First-principles data

We ran PET-OMat-S (machine-learned potential) on neutral Ga_Sc in GaScO3 in R32 (40-atom cell, from the pure elements) and found that its defect formation energy is 4.20 eV.
When neutral V_O in Nb2CO in R-3m (28-atom cell, from the pure elements) is calculated with MACE-MPA-0 (machine-learned potential), the defect formation energy is 4.14 eV.
When neutral Sn_Ge in GeSi3C3Sn in P3m1 (32-atom cell, from the pure elements) is calculated with LAK (remark: doubtful: it includes the strain energy of another functional's geometry), the defect formation energy is 2.23 eV.
We ran rSCAN on neutral V_N (site 3 of 4) in ordered In0.25Al0.75N in Pm (32-atom cell, from the pure elements) (remark: doubtful: it includes the strain energy of another functional's geometry) and found that its defect formation energy is 4.90 eV.
When a neutral Si-on-C antisite in CSi7 in P1 (under -0.75% of biaxial strain in the (001) plane (on the ordered crystal's own axes), 32-atom cell, C-rich) is calculated with DFT (LDA) (remark: doubtful: it includes the strain energy of another functional's geometry), the defect formation energy is -1.43 eV.
We ran DFT (PBE) on neutral V_Se (next to 3 Cu and 1 Zn) in CuZnSe2 in R3m (28-atom cell, from the pure elements) (remark: doubtful: it includes the strain energy of another functional's geometry) and found that its defect formation energy is 1.47 eV.
We ran DFT (PBEsol) on neutral V_O (site 2 of 2) in silica (SiO2) in P6_322 (36-atom cell, Si-rich) (remark: doubtful: it includes the strain energy of another functional's geometry) and found that its defect formation energy is 1.19 eV.
We ran MACE-MPA-0 (machine-learned potential) on neutral In_Pt in LaPt4In in F-43m (24-atom cell, from the pure elements) and found that its defect formation energy is 0.40 eV.
We ran DFT (r2SCAN) on neutral V_Zr (15-fold site) in Zr3AlN in Cmcm (30-atom cell, from the pure elements) (remark: doubtful: it includes the strain energy of another functional's geometry) and found that its defect formation energy is 3.74 eV.
We ran SevenNet-l3i5 (machine-learned potential) on neutral In_Al in In2GaAlO6 in R3 (40-atom cell, from the pure elements) and found that its defect formation energy is 4.03 eV.
We ran PET-OMat-S (machine-learned potential) on a neutral Co vacancy in KCo2In9 in P6/mmm (24-atom cell, from the pure elements) and found that its defect formation energy is 0.38 eV.
We ran vdW-DF-C09 on a neutral Hf-on-Zr antisite (site 3 of 3) in HfZr3O8 in P1 (36-atom cell, from the pure elements) (remark: doubtful: it includes the strain energy of another functional's geometry) and found that its defect formation energy is -0.16 eV.
When a neutral Sb vacancy in zinc-blende InSb in F-43m (32-atom cell, In-rich) is calculated with DFT (r2SCAN), the defect formation energy is 2.46 eV.
We ran PET-OMat-S (machine-learned potential) on neutral Hg_Pb in PbHgS2 in R3m (28-atom cell, from the pure elements) and found that its defect formation energy is 0.82 eV.
We ran SevenNet-l3i5 (machine-learned potential) on neutral N_C (next to 3 Hf and 3 Ti) in Hf3TiC2N2 in R3m (32-atom cell, from the pure elements) and found that its defect formation energy is -1.61 eV.
We ran PET-OMat-S (machine-learned potential) on a neutral Si-on-Ta antisite in TaSiC2 in P63mc (32-atom cell, from the pure elements) and found that its defect formation energy is 0.10 eV.
When neutral Ca_i in CaCd3 in Pm-3m (32-atom cell, Cd-rich) is calculated with DFT (PBEsol), the defect formation energy is -0.49 eV.
When a neutral Pb vacancy in rock-salt PbTe in Fm-3m (32-atom cell, Te-rich) is calculated with DFT (PBE) (remark: doubtful: it includes the strain energy of another functional's geometry), the defect formation energy is 1.15 eV.
We ran MACE-MPA-0+D3(BJ) (machine-learned potential) on neutral V_Se (site 3 of 4) in WMoS2Se2 in P3m1 (36-atom cell, from the pure elements) and found that its defect formation energy is 2.62 eV.
We ran PET-OMAD-S (machine-learned potential) on neutral V_Ti in TiSnSe4 in P-3m1 (24-atom cell, from the pure elements) (remark: doubtful: it includes the strain energy of another functional's geometry) and found that its defect formation energy is 5.08 eV.
When neutral V_As in Ga2Al2P3As in Amm2 (32-atom cell, from the pure elements) is calculated with DFT (LDA) (remark: doubtful: it includes the strain energy of another functional's geometry), the defect formation energy is 3.63 eV.
We ran rev-vdW-DF2 on neutral Mo_S (next to 3 Mo) in TiMoS4 in P-6m2 (24-atom cell, from the pure elements) and found that its defect formation energy is 3.77 eV.
We ran DFT (r2SCAN) on neutral Pt_Sn in half-Heusler TiPtSn (24-atom cell, from the pure elements) and found that its defect formation energy is 2.44 eV.
When neutral V_Ga in GaAl2BN4 in Aem2 (32-atom cell, from the pure elements) is calculated with SevenNet-0+D3(BJ) (machine-learned potential), the defect formation energy is 6.91 eV.